DFT results

With phonons at Γ and the response to a field (r2SCAN+rVV10), we obtain for the calcium tin telluride CaSn₄Te₅ (Imm2) (temperature: 600, bands: hse06, carriers: holes, doping: 19) an effective polar-optical-phonon (POP) energy of 15 meV.
Calculations on the thallium copper sulfide TlCu₃S₂ (C2/m) with phonons at Γ and the response to a field (r2SCAN) yield an effective polar-optical-phonon (POP) energy of 11 meV.
Calculations on the lead aluminum telluride PbAl₂Te₄ (Pccn) (temperature: 600, bands: hse06, carriers: holes, doping: 19) with phonons at Γ and the response to a field (r2SCAN) yield an effective polar-optical-phonon (POP) energy of 9 meV.
Calculations on SbS₂ (C2/m) with phonons at Γ and the response to a field (r2SCAN+rVV10) yield an effective polar-optical-phonon (POP) energy of 27 meV.
With r2SCAN, we obtain for the osmium iridium aluminum silicide OsIrAlSi₃ (Aea2) (temperature: 300, carriers: holes, doping: 19) an effective polar-optical-phonon (POP) energy of 46 meV and a P-wave modulus (AMSET input) of 370 GPa.
With phonons at Γ and the response to a field (r2SCAN+rVV10), we obtain for SnGeS₂ (Cmcm) an effective polar-optical-phonon (POP) energy of 19 meV.
With phonons at Γ and the response to a field (r2SCAN), we obtain for SnWO4 (Pnna) (temperature: 900, bands: hse06, carriers: electrons, doping: 19) an effective polar-optical-phonon (POP) energy of 54 meV.
With r2SCAN, we obtain for SiP (P42/m) (temperature: 300, carriers: holes, doping: 19) an effective polar-optical-phonon (POP) energy of 40 meV and a P-wave modulus (AMSET input) of 114 GPa.